1. BaTiPt (P4/nmm): MS0 density of states within about 0.4 eV of the Fermi energy 1.092 states/eV per atom
2. Ca2LaN2(11-20) surface (R-3m), 7.4-Å-thick slab: DFT (PBEsol) density of states within about 0.2 eV of the Fermi energy 0.207 states/eV per atom
3. AuInBi (P3m1), neutral Au_i, 36-atom supercell, referenced to the pure elements: DFT-LDA (remark: doubtful: it includes the strain energy of another functional's geometry) formation enthalpy 0.44 eV
4. MgSc4Ag (P4/mmm): DFT (PBEsol) softest optical mode frequency at q = 0 (negative if unstable) 88.07 cm⁻¹